- clean Ni(111), ordered monolayer of the alcohol C10H5F17O (R-OH → RO* + ½ H2, R = 1H,1H,2H,2H-perfluorodecyl), packing density 2.4 molecules/nm², 1 per supercell: r2SCAN+rVV10 on rev-vdW-DF2 geometries (remark: not checked against measurements) grafting energy per molecule from the vapour onto the ungrafted surface (favourable when negative) -1.75 eV, bare-surface work function Φ_0 5.01 eV
- hexagonal BN, pair made of B on the N site and substitutional Be on the B site (BN–BeB), at the measured lattice, charge +3, atom: N with 4 B at 1.54 to 1.58 Å, 1.5 Å from the defect: DFT (r2SCAN) net Bader charge on N in the ground state -2.25 e, change in N Bader charge relative to the perfect crystal -0.03 e